DFT results

[r²SCAN] Ta₀.₂₂₂V₀.₇₇₈Si₂ [P6₂22], configurationally random alloy: ΔE_mix = 17.8 meV atom⁻¹, interaction parameter Ω = 0.309 eV per shared site, spin magnetisation per atom = 0.00 μ_B/atom, density = 5.81 g/cc, V/V_Vegard − 1 = 0.5 %
[HSE06] wurtzite AlN [P6₃mc], O_N-Nᵢ pair: defect magnetic moment μ in the q = 0 state = 0 μB
[r²SCAN with HSE06 band edges] YAG (Y3Al5O12) [Ia-3d], Mg on Y's site (remark: further charges may be stable): zero-phonon line for electron capture in charge state 0 = 4.63 eV, Franck–Condon shift for electron capture at charge 0 = 1.36 eV, average vibrational quantum for electron capture by a centre of charge 0 = 65 meV, lower bound on the electron–phonon coupling strength (Huang–Rhys S) for electron capture at defect charge 0 = 21.0, classical barrier for nonradiative electron capture in the 0 charge state = 1.95 eV, peak emission energy Eem for electron capture at charge 0 (if radiative) = 3.26 eV
[r²SCAN] SrRhGe3 [I4mm], (001) surface, ending in half a plane of Sr over Ge: work function φ = 2.6 eV
[r²SCAN] monoclinic K₄Mo₂O₆S₂·3H₂O [C2/c], (0 0 1) surface plane, OH-terminated, with K beneath, from the bulk band edges: ionisation energy = 6.2 eV
[r²SCAN with HSE06 band edges] monoclinic ordered Hf₀.₅Zr₀.₅O₂ [P2₁], As_O, site 2a at 0.43 0.14 0.37, in the growth that favours it most (remark: further charges may be stable): defect formation energy at mid-gap = 4.83 eV
[r²SCAN] phenakite-type Li₂MoO₄, (101̄1) surface plane, terminated by O (out of LiO), with Li, Li, O, Mo, O, O and O beneath, from the bulk band edges: electron affinity = 3.1 eV
[r²SCAN with HSE06 band edges] SrCa5O6 [C2/m], Li on Sr's site, in the growth that favours it most: defect formation energy at mid-gap = -0.19 eV
[r²SCAN with HSE06 band edges] Ga4SiO8 [C2/m], F on O's site, site 4i at 0.15 0 0.21: (+/0) donor level above the valence band = 4.55 eV, donor ionization energy (+/0) = 0.04 eV
[r²SCAN with HSE06 band edges] orthorhombic Os₂Si₃ [Pbcn], Va_Si, site 8d at 0.07 0.2 0.94, in the growth that favours it most: defect formation energy ΔHD,q (q = -4, EF = EV) = 5.51 eV
[r²SCAN] monoclinic FeMnSi₂ [P2₁], (1 0 0) surface plane, Mn-terminated, with Si beneath: μ_loc (topmost Mn atoms) = 3.22 μB, μ_loc (topmost Fe atoms) = 1.81 μB
[PBE0] α-Al₂O₃, Si_Al-Hᵢ pair (remark: Si_Al–H_i(-2) has rearranged away from the named sites): (-/2-) double acceptor level above the valence band = 7.01 eV
[r²SCAN] monoclinic C₃Ce₂Mo₂ [C2/m], (1 0 0) surface plane, terminated by half a plane of C, with Ce beneath: work function φ = 3.7 eV
[r²SCAN] MgIr2 [P63/mmc], (0001) surface, ending in half a plane of Mg over Ir: work function φ = 4.1 eV
[r²SCAN+U+rVV10] monoclinic K₂Co(CO₃)₂·4H₂O [P2₁/c], (1 0 0) surface plane, H-terminated, with O beneath: μ_loc (topmost Co atoms) = 2.63 μB
[r²SCAN] monoclinic AgBO₂ [Cc], (0 1 0) surface plane, Ag-terminated, with O beneath: E_surf = 0.6 J/m²
[r²SCAN] tetragonal InNb₅Ta₄ [P4/mmm], (0 0 1) surface plane, Nb-terminated, with Ta beneath: work function φ = 3.5 eV
[r²SCAN with HSE06 band edges] orthorhombic BaCu₆Ge₂S₈ [Pbcm], vanadium substitutional on copper, site 8e at 0.05 0.0 0.63, in the growth that favours it most (remark: further charges may be stable): defect formation energy ΔHD,q (q = -4, EF = EV) = 11.12 eV
[r²SCAN with HSE06 band edges] cubic O₃Y₂ [Ia3̄], Cᵢ: ZPL energy for hole capture by the +1 charge state = 3.00 eV, reorganisation energy λ for hole capture by a centre of charge +1 = 1.28 eV, ⟨ħω⟩ (h⁺ capture, initial q = +1) = 85 meV, lower bound on the HR factor for hole capture at charge +1 = 15.1, classical energy barrier for hole capture by multiphonon emission at charge +1 = 0.58 eV, Eem (radiative h⁺ capture, initial charge +1) = 1.73 eV
[r²SCAN] monoclinic B₂Ba₂ClGdO₆ [P2₁/m], (1 0 1) surface plane, Cl-terminated, with 2 O beneath, from the bulk band edges: ionisation energy = 6.1 eV
[r²SCAN] cubic GaLi₂Rh [F4̄3m], Li–Rh exchange defect, charge: 0: E_f (close antisite pair) = 0.41 eV
[HSE06] rhombohedral As₂Se₄Sn [R3̄m]: theoretical 1L band gap = 0.68 eV
[r²SCAN with HSE06 band edges] wurtzite BeSe, F_Se, in the growth that favours it most: defect formation energy at mid-gap = 2.50 eV
[r²SCAN+rVV10 with HSE06 band edges] tetragonal Ba₄In₂Se₅Te₂ [P4/mbm], Mg_In (remark: further charges may be stable): acceptor ionization energy (0/-) = 0.41 eV, (0/-) acceptor level below the conduction band = 2.26 eV